Calculated properties

HSEsol+SOC gives a (0 1 0)-oriented surface of VAu (space group P2$_1$/m, monoclinic) (5.5 Å thin film) a WF of 4.30 eV.

r2SCAN meta-GGA predicts that the point defect $\mathrm{v_{C}}$ (q = 0) (next to 3 Al and 3 Ta) in Al$_4$Ta$_2$C$_5$ (space group C2/m, monoclinic) (cell size N$_{atoms}$ = 33) has a mean outward displacement of first-shell atoms from the defect site of 0.099 Å and a maximum change in position of a host atom of 0.131 Å.

r2SCAN+rVV10 predicts that a (1 1 0)-oriented surface of Ti$_2$Ru$_3$Ni$_2$Al$_3$ (space group C2/m, monoclinic) (8.0 Å thin film) has a surface energy per unit area of 2.73 J m⁻².

HSE06 hybrid DFT predicts that a (0 0 1)-oriented surface of Sr$_2$P (space group Fd$\bar{3}$m, cubic) (9.3 Å thin film) (remark: doubtful: it includes the strain energy of another functional's geometry) has a surface energy per unit area of 0.42 J m⁻².

r2SCAN meta-GGA predicts that a neutral B vacancy (site 3 of 3) in HfFeB4 (space group Cmmm) (24-atom cell) has an average DOS within approximately ±0.4 eV of the Fermi level of 0.328 states/eV per atom.

HSEsol predicts that a slab cut parallel to the (11$\bar{2}$0) plane of MgSc$_2$Au$_4$In (t$_{film}$ ≈ 12 Å, surface ∥ parent {110}_cubic, outermost In → Ga) has a calculated bandgap of 0.00 eV.

vdW-DF-cx gives In$_3$Si$_3$PTe$_8$ (space group C2/m, monoclinic) (two solute atoms far from each other) (remark: doubtful: it includes the strain energy of another functional's geometry) a binding energy E$_b$ of the defect pair (negative for attraction) of -0.086 eV.

r2SCAN meta-GGA predicts that the point defect $\mathrm{Sn_{Ge}}$ (next to 2 C and 2 Si) in Ge$_2$Si$_7$C (space group Imm2, orthorhombic) (dopant: Sn, 25%) has a calculated occupied-unoccupied gap of 0.000 eV.